Computed values

When orthorhombic As2O5 is calculated with r2SCAN, the calculated band gap is 2.52 eV.